DFT results

Calculations on a bilayer of PtSSe (S-Pt-Se from the bottom) on GaS in AbbA BcA stacking (sites lettered from the bottom, anions in capitals, strained to a common lattice) with optB86b-vdW (remark: not checked against measurements) yield a valence band maximum relative to the vacuum above of -5.384 eV and a conduction band minimum relative to the vacuum above of -4.216 eV.
With r²SCAN+rVV10, we obtain for a bilayer of GaSe-type Ga2SSe (Se-Ga-Ga-S from the bottom) on PtSe2 in AbC BccB stacking (stacking listed bottom to top, anions in uppercase, layers strained to a common in-plane lattice constant) (remark: not checked against measurements) a valence band maximum relative to the vacuum above (at 0.21 of the way from Γ to K) of -5.884 eV, a share of the valence band maximum on layer 1 from the bottom of 60 %, a share of the valence band maximum on layer 2 from the bottom of 40 %, a conduction band minimum relative to the vacuum above (at 0.75 of the way from Γ to K) of -4.467 eV, a share of the conduction band minimum on layer 1 from the bottom of 99 % and a share of the conduction band minimum on layer 2 from the bottom of 1 %.
Calculations on the PtS2(1L)/Ga2Te3(1L) stack (polar Ga2Te3, α-In2Se3 prototype) (2×2 on √3×√3 R30°, polar layer lattice-matched by strain and polarized toward PtS2, contact on its tetrahedral side) with r²SCAN+rVV10 (remark: not checked against measurements; rough, as the gap is nearly or fully closed) yield a valence band maximum relative to the vacuum above (at 0.47 of the way from Γ to K in the supercell's folded zone) of -4.696 eV, a share of the valence band maximum on layer 1 from the bottom of 100 %, a share of the valence band maximum on layer 2 from the bottom of 0.00 %, a conduction band minimum relative to the vacuum above (at M in the supercell's folded zone) of -4.644 eV, a share of the conduction band minimum on layer 1 from the bottom of 4 % and a share of the conduction band minimum on layer 2 from the bottom of 96 %.
Calculations on a bilayer of WSiGeN4 (N-Ge-N-W-N-Si-N from the bottom) on WSiGeN4 (N-Si-N-W-N-Ge-N from the bottom) in AbBcBbA BaAcAaB stacking (sites lettered from the bottom, anions in capitals) with LDA (remark: not checked against measurements) yield a valence band maximum relative to the vacuum above of -5.050 eV and a conduction band minimum relative to the vacuum above of -3.543 eV.
With optB86b-vdW, we obtain for a bilayer of BiTeCl (Te-Bi-Cl from the bottom) in AbC BaC stacking (stacking written from the bottom layer up, anion sites capitalized) (remark: not checked against measurements) a valence band maximum relative to the vacuum above of -6.994 eV and a conduction band minimum relative to the vacuum above of -5.985 eV.